formula; symmetry; system; functional; remark; result
Sn2SSe3; P2/m; -; vdW-DF-C09; doubtful; reciprocal of the direction-averaged inverse hole effective mass 0.856 m₀
ZnCd3Si4As8; C2; -; DFT-r2SCAN; -; "reciprocal of the direction-averaged inverse hole effective mass 0.177 m₀; ΔE_mix vs. I-42d ZnSiAs2 and I-42d CdSiAs2 9.857 meV/atom"
HfSHBr; R3m; 2D form, 1 layer; DFT-PBEsol; -; reciprocal of the direction-averaged inverse hole effective mass 0.552 m₀
Cs4Sn2BrCl3I4; C2/m; -; DFT-r2SCAN; -; "reciprocal of the direction-averaged inverse hole effective mass 0.256 m₀; ΔE_mix vs. I4/mmm Cs2SnCl2I2 and I4/mmm Cs2SnBr2I2 1.013 meV/atom"
Ca2Zr3O8; C2/m; -; DFT-r2SCAN; doubtful; reciprocal of the direction-averaged inverse hole effective mass 2.018 m₀
K2CdSnS4; I-42m; -; DFT-PBEsol; -; "reciprocal of the direction-averaged inverse hole effective mass 1.080 m₀; G_Hill 14.17 GPa; Young's modulus E in the Hill approximation 35.88 GPa; single-crystal elastic constant C11 46.57 GPa; single-crystal elastic constant C12 11.33 GPa"
SnBiSe; P3m1; -; mTASK; -; reciprocal of the direction-averaged inverse hole effective mass 0.203 m₀
Ta2VO6; C2/m; -; DFT-PBEsol; doubtful: the gap is so narrow that the bands may be inverted; reciprocal of the direction-averaged inverse hole effective mass 4.956 m₀
MgCd4S3Te2; I-4m2; -; DFT (LDA); doubtful; reciprocal of the direction-averaged inverse hole effective mass 0.254 m₀
Cs3BiTe3; R3m; -; r2SCAN+rVV10; -; reciprocal of the direction-averaged inverse hole effective mass 1.420 m₀
Ca6VS7O; I4mm; -; DFT-PBEsol; -; "reciprocal of the direction-averaged inverse hole effective mass 2.360 m₀; largest atomic spin magnetic moment 0.736 μ_B; ΔE_mix vs. Fm-3m Ca6VO8 and Fm-3m Ca6VS8 13.97 meV/atom"
Zn5In2Te4Se4; C2; -; DFT-PBEsol; -; "reciprocal of the direction-averaged inverse hole effective mass 0.359 m₀; ΔE_mix vs. I-4m2 Zn5In2Se8 and I-4m2 Zn5In2Te8 16.65 meV/atom"
Tl2ReBr6; C2/m; sheet, 2 layers; DFT-HSE06; "not the ground state; doubtful"; reciprocal of the direction-averaged inverse hole effective mass 1.288 m₀
Fr3CsH4O4; P1; -; DFT-PBEsol; doubtful; reciprocal of the direction-averaged inverse hole effective mass 2.354 m₀
HfGeN2O; Cc; -; DFT (LDA); -; reciprocal of the direction-averaged inverse hole effective mass 2.708 m₀
CuAl2PSe2; F222; -; rSCAN; -; reciprocal of the direction-averaged inverse hole effective mass 0.541 m₀